Computed values

## Tl$_2$VCl$_5$F (I4mm, no. 107)
HSE06 results
theoretical E$_g$: 2.0 eV

## Hf1 La1 N3 Ta1 (P21/m)
HSE06 results
theoretical E$_g$: 0.0 eV

## C3H8N10O4 (P-1)
HSE06 results
theoretical E$_g$: 3.0 eV

## Cs$_3$Mn$_2$InBr$_9$ (P-3m1, no. 164)
HSE06 results
theoretical E$_g$: 0.0 eV

## Cs5FeO4 (P21/c)
r²SCAN+U+rVV10 results
theoretical E$_g$: 1.8 eV

## double perovskite Pb$_2$MgTeO$_6$ (Fm-3m, no. 225)
HSE06 results
theoretical E$_g$: 4.1 eV

## PaNBr (R-3m)
HSE06 results
theoretical E$_g$: 0.8 eV

## SrCeF$_6$ (Fm-3m, no. 225)
HSE06 results
theoretical E$_g$: 5.6 eV

## La$_2$OSeCl$_2$ (Pmc2$_1$, no. 26)
HSE06 results
theoretical E$_g$: 2.9 eV

## CaMg$_4$Si$_2$ (P4$_2$/mnm, no. 136)
r²SCAN results
theoretical E$_g$: 0.0 eV

## TlNbWO$_6$ (Imma, no. 74)
r²SCAN results
theoretical E$_g$: 3.2 eV

## CrFe2C (Pnma)
r²SCAN results
theoretical E$_g$: 0.0 eV

## Rb2Pd3Se4 (Fmmm)
HSE06 results
theoretical E$_g$: 1.6 eV

## CaY2Si2S8 (Cc)
HSE06 results
theoretical E$_g$: 3.8 eV

## SnIrS$_4$ (C2/m, no. 12)
HSE06 results
theoretical E$_g$: 0.0 eV

## RaCu$_2$S$_2$ (I4/mmm, no. 139)
HSE06 results
theoretical E$_g$: 1.7 eV